First-principles data

Within PET-OMAD-S (machine-learned potential), a neutral Si vacancy (site 2 of 8) in GeSi4 (space group R3m) (40-atom cell, Ge-rich) is found to have an E_form of 3.0 eV.
Within SevenNet-l3i5 (machine-learned potential), a neutral O interstitial in Si7C (space group Amm2) (32-atom cell, Si-rich) is found to have an E_form of -3.0 eV.
Within PBEsol, a neutral O interstitial in HfZr2S6 (space group P-3m1) (36-atom cell, from the pure elements) (remark: doubtful: it includes the strain energy of another functional's geometry) is found to have an E_form of -1.2 eV.
Within LDA, a neutral missing Sb atom (v_Sb) in tetragonal Ga2SbAs (space group P-4m2) (32-atom cell, from the pure elements) (remark: doubtful) is found to have an E_form of 2.7 eV.